Computed values

crystal	symmetry	case	method	result	observed
gray As	R-3m	-	rev-vdW-DF2	density ρ 5.60 g/cm³; formation energy ΔEcp relative to the most competing phases 0 meV/atom; N(EF) 0.09 per eV per atom	density 5.727 g/cm³ (α, 293 K)
cubic YSn3	-	-	r²SCAN	density ρ 7.14 g/cm³; cohesive energy per atom 3.87 eV/atom; N(EF) 0.602 per eV per atom	-
Ta2VO6	P42/mnm	-	r²SCAN	density ρ 8.14 g/cm³; formation energy ΔEcp relative to the most competing phases -47 meV/atom; cohesive energy per atom 7.12 eV/atom	-
chalcopyrite CdSiAs2	I-42d	-	r²SCAN	density ρ 5.03 g/cm³; formation energy ΔEcp relative to the most competing phases -48 meV/atom; cohesive energy per atom 3.07 eV/atom	density 5.12 g/cm³ (chalcopyrite, X-ray density, X-ray diffraction)
Fe2Co3Al	Cmmm	-	r²SCAN	density ρ 7.64 g/cm³; formation energy ΔEcp relative to the most competing phases 16 meV/atom; cohesive energy per atom 4.84 eV/atom; N(EF) 0.17 per eV per atom	-
CaV2O6	C2/m	-	r²SCAN	density ρ 3.10 g/cm³; formation energy ΔEcp relative to the most competing phases -15 meV/atom; cohesive energy per atom 5.97 eV/atom	-
TaNbC2	R-3m	-	r²SCAN	density ρ 11.05 g/cm³; formation energy ΔEcp relative to the most competing phases 20 meV/atom; cohesive energy per atom 8.05 eV/atom; N(EF) 0.34 per eV per atom	-
Ta2AlC MAX phase	P63/mmc	-	r²SCAN	density ρ 11.67 g/cm³; formation energy ΔEcp relative to the most competing phases 5 meV/atom; cohesive energy per atom 7.37 eV/atom; N(EF) 0.31 per eV per atom	density 11.46 g/cm³
CaMg5	P-62m	-	r²SCAN	density ρ 1.76 g/cm³; formation energy ΔEcp relative to the most competing phases 44 meV/atom; cohesive energy per atom 1.80 eV/atom; N(EF) 0.49 per eV per atom	-
VMoO5	P4/n	-	r2SCAN+U+rVV10	density ρ 4.25 g/cm³; formation energy ΔEcp relative to the most competing phases 21 meV/atom	-
Ti2Sn3	Cmce	-	r²SCAN	density ρ 7.17 g/cm³; formation energy ΔEcp relative to the most competing phases -12 meV/atom; cohesive energy per atom 4.13 eV/atom; N(EF) 0.39 per eV per atom	-
LaScSi	I4/mmm	-	r²SCAN	density ρ 4.57 g/cm³; formation energy ΔEcp relative to the most competing phases -27 meV/atom; cohesive energy per atom 4.91 eV/atom; N(EF) 0.55 per eV per atom	-
Ba3P4	Fdd2	-	r²SCAN	density ρ 4.18 g/cm³; formation energy ΔEcp relative to the most competing phases -34 meV/atom; cohesive energy per atom 3.98 eV/atom	-
LuRh3B2	P6/mmm	-	r²SCAN	density ρ 10.88 g/cm³; cohesive energy per atom 6.27 eV/atom; N(EF) 0.347 per eV per atom	-
Zr6FeSb2	P-62m	-	r²SCAN	density ρ 7.26 g/cm³; formation energy ΔEcp relative to the most competing phases -4 meV/atom; cohesive energy per atom 5.42 eV/atom; N(EF) 0.64 per eV per atom	-
PrPd2Si	Pnma	-	r²SCAN	density ρ 8.44 g/cm³; formation energy ΔEcp relative to the most competing phases 3 meV/atom; N(EF) 0.41 per eV per atom	-
Ba2NH	R-3m	-	r²SCAN	density ρ 5.01 g/cm³; formation energy ΔEcp relative to the most competing phases 13 meV/atom; cohesive energy per atom 3.47 eV/atom	-
PrTl7	Fm-3m	no spin	r²SCAN	density ρ 11.24 g/cm³; N(EF) 0.476 per eV per atom	-
Mo3Mn3B8	Pmm2	-	r²SCAN	density ρ 7.21 g/cm³; formation energy ΔEcp relative to the most competing phases 26 meV/atom; cohesive energy per atom 5.88 eV/atom; N(EF) 0.34 per eV per atom	-
Ba2SeO5	I4mm	-	r²SCAN	density ρ 5.25 g/cm³; formation energy ΔEcp relative to the most competing phases 28 meV/atom; cohesive energy per atom 4.67 eV/atom	-
thortveitite-type Sc2Ge2O7	C2/m	-	r²SCAN	density ρ 4.20 g/cm³; formation energy ΔEcp relative to the most competing phases 11 meV/atom; cohesive energy per atom 6.01 eV/atom	-
Sr3Ga3N5	P-1	-	r²SCAN	density ρ 5.32 g/cm³; formation energy ΔEcp relative to the most competing phases -2 meV/atom; cohesive energy per atom 4.19 eV/atom	density 5.322 g/cm³ (triclinic, calculated from X-ray cell)
SiICl2	P21/c	-	rev-vdW-DF2	density ρ 2.73 g/cm³; formation energy ΔEcp relative to the most competing phases 35 meV/atom	-
Y2NiZn16	R3m	-	r²SCAN	density ρ 7.36 g/cm³; formation energy ΔEcp relative to the most competing phases 25 meV/atom; cohesive energy per atom 2.20 eV/atom; N(EF) 0.35 per eV per atom	-
LiFe2I6	C2/c	-	r²SCAN	density ρ 3.96 g/cm³; formation energy ΔEcp relative to the most competing phases 1 meV/atom; cohesive energy per atom 2.64 eV/atom	-
Ni6SiB	P4/mmm	-	r²SCAN	density ρ 8.26 g/cm³; formation energy ΔEcp relative to the most competing phases 185 meV/atom; cohesive energy per atom 5.00 eV/atom; N(EF) 0.48 per eV per atom	-
Zn5O2(AsO4)2	P-1	-	r2SCAN+U+rVV10	density ρ 5.61 g/cm³	-
double perovskite Ba2NiMoO6	-	-	r²SCAN	density ρ 6.69 g/cm³; formation energy ΔEcp relative to the most competing phases -24 meV/atom; cohesive energy per atom 5.66 eV/atom	-
CaIn	I4/mmm	-	r²SCAN	density ρ 4.55 g/cm³; formation energy ΔEcp relative to the most competing phases -45 meV/atom; cohesive energy per atom 2.83 eV/atom; N(EF) 0.39 per eV per atom	-
Sb2AsS2	C2/m	-	r2SCAN+rVV10	density ρ 5.17 g/cm³; formation energy ΔEcp relative to the most competing phases -9 meV/atom; cohesive energy per atom 3.17 eV/atom	density 5.21 g/cm³ (pääkkönenite, X-ray density)
Sc3N2	R-3m	-	r²SCAN	density ρ 3.80 g/cm³; cohesive energy per atom 6.07 eV/atom; N(EF) 0.514 per eV per atom	-
ZrTiMo	Imma	-	r²SCAN	density ρ 7.04 g/cm³; formation energy ΔEcp relative to the most competing phases 22 meV/atom; cohesive energy per atom 5.40 eV/atom; N(EF) 1.14 per eV per atom	-